RPBE at r2SCAN's lattice gives N on O's site next to N on O's site in wurtzite ZnO (space group P63mc) (charge -1, Cs symmetry) an average distance to 4 neighbouring Zn atoms from the defect N whose closest Zn is nearer of 1.931 Å and an average N–Zn bond length (4 bonds) for the defect N atom farther from its nearest Zn of 1.928 Å. HSE06 at r2SCAN's lattice gives N on S's site in zinc-blende ZnS (space group F-43m) (charge -1, Td symmetry) a ⟨d(N–Zn)⟩ (defect N, 4 neighbors, 64-site cell, 1 k-point) of 1.955 Å.